When BSi2As (No. 122) (at 3 GPa) is calculated with DFT-LDA, the mean atomic volume is 15.5 Å³ per atom.
When 2H-TaS2 (P63/mmc) (+3% uniaxial strain along [11-20], other dimensions held) is calculated with r2SCAN+D3(BJ)-ATM, the calculated VBM–CBM gap is 0.00 eV.
When InAuSb2 (No. 65) is calculated with GGA-PBEsol, the lattice parameter along the a axis is 5.837 angstrom, the unit-cell parameter b is 8.345 angstrom, the c is 4.207 angstrom, the density ρ is 8.999 g/cm3 and the mean nearest-neighbor separation is 2.788 angstrom.
When Zr2Ta2C3Si (No. 44) is calculated with PET-MAD-S 1.6 (machine-learned potential), the compression modulus is 221 GPa.
We ran optB88-vdW on IrCu2 (No. 12) and found that its mean atomic volume is 13.0 Å³ per atom.
When CaPdNiP2 (No. 119) is calculated with HSE, the mean atomic volume is 15.4 Å³ per atom.
We ran mBEEF on Mo3Ta2NbC6 (No. 164) and found that its density of states N(E) averaged over approximately EF ± 0.4 eV is 0.454 states/eV per atom.
When Ga4AlSb4As (No. 44) is calculated with GGA-PBEsol, the mean atomic volume is 27.5 Å³ per atom.
We ran HSE on Pb4SiGe3 (P3m1) (-1.5% biaxial strain in the (10-10) plane) and found that its mean atomic volume is 30.5 Å³ per atom.
We ran PET-OMAD-S (machine-learned potential) on YScAlN3 (No. 156) and found that its mean atomic volume is 11.2 Å³ per atom.
When AuC2N3 (Cmcm) (+2.4% biaxial strain in the (001) plane) is calculated with r2SCAN+rVV10, the calculated min. direct gap is 2.666 eV.
We ran r2SCAN+rVV10 on Na2Hg2TeSe (No. 12) and found that its formation energy is -0.61 eV per atom.